1. bare Cu2O(111), surface Cu atom (bonded to 2 O; 0.7 Å below the surface's top heavy atom; one of 12 alike): r²SCAN ΔSCF on r²SCAN+rVV10 geometries (remark: its lab check passed, but had no case like this; another termination may be more stable; the surface is metastable, as it has a lower form; less sure for a transition metal in a compound) Cu 2p3/2 BE shift from the substrate line (initial-state part only) 0.26 eV